According to DFT-r2SCAN, KSi2P3 (space group P-4m2, #115) has a mass density of 2.45 g/cm3, a cohesion energy of 3.69 eV atom⁻¹ and a N(EF) of 0.144 per eV per atom. At the DFT-r2SCAN level, KNaTl2V2O7 (space group P3, #143) shows a net spin moment of 0.0 μB/atom. According to DFT-r2SCAN, KNiCu5AlAs2 (space group R3m, #160) has a volume per atom of 16 A^3/atom. According to DFT-r2SCAN, Ba3Ca4H12Cl2 (space group P-6, #174) has a net spin moment of 0.0 μB/atom. At the DFT-r2SCAN level, SrGdO2F (space group Pnma, #62) (remark: the magnetic order is undecided) shows a largest local moment of 6.83 μB, a magnetic polarization J of 0.00 T and a min(E_non-FM) − EFM of -1 meV per magnetic atom. According to DFT-r2SCAN, Dy5Lu3Mg2Ir2 (space group F-43m) (remark: 4f moments left out) has a net spin moment of 0.0 μB/atom. According to r²SCAN+rVV10, Hf3ZrS8 (space group R-3m, #166) has a net spin moment of 0.0 μB/atom. According to DFT-r2SCAN, K4Bi3SbO12 (space group R-3) has a compression modulus of 65 GPa. At the DFT-r2SCAN level, the (100) surface of K6Bi2O (space group C2/m, #12) shows a ΔE_ads of undissociated H2 at the r²SCAN level of -0.06 eV. According to r²SCAN+rVV10, SnSbTe3 (space group P21/m, #11) has a computed energy gap of 0.0 eV. According to DFT-HSE06, Ca3AlV12O32 (space group P1, #1) has a volume per atom of 13 A^3/atom. At the DFT-r2SCAN level, Dy4IrAl (space group F-43m) shows a compression modulus of 72 GPa. According to DFT-r2SCAN, TmNi4P2 (space group P42/mnm, #136) has a mass density of 8.86 g/cm3, an energy relative to the most stable decomposition products of -4 meV/atom and a N(EF) of 0.68 per eV per atom. At the DFT-r2SCAN level, LiAlO2 (lithium aluminate) (space group Pna21, #33) shows a net spin moment of 0.0 μB/atom. At the DFT-r2SCAN level, the (100) surface of face-centered cubic actinium shows a vacuum work function of 2.6 eV. According to DFT-r2SCAN, the (0001) surface of Mg8Hg4Ti8O11 (space group R-3m, #166) has a ΔE_ads of undissociated H2 at the r²SCAN level of -0.08 eV.